crystal & symmetry & theory & shear modulus [GPa] & Young's modulus [GPa] \\
\hline
RbKTlGa2 & I4/mmm & r2SCAN meta-GGA & 14 & 35 \\
tetragonal KCo$_{2}$As$_{2}$ & I4/mmm & r2SCAN meta-GGA & 36 & 87 \\
Re6SiB2 & Pbcn & r2SCAN meta-GGA & 118 & 321 \\
NiHf2N2 & I4/mmm & r2SCAN meta-GGA & 151.7 & 381 \\
tetragonal KNaLi$_{2}$O$_{2}$ & P4/nmm & r2SCAN meta-GGA & 33 & 79 \\
triclinic KNaMoO$_{4}$ & P1 & r2SCAN meta-GGA & 15 & 39 \\
cubic Li$_{2}$YbPb & Fm$\bar{3}$m & r²SCAN+rVV10 & 28.7 & 67.9 \\
monoclinic PbGe$_{2}$O$_{6}$ & C2/m & r2SCAN meta-GGA & 82 & 212 \\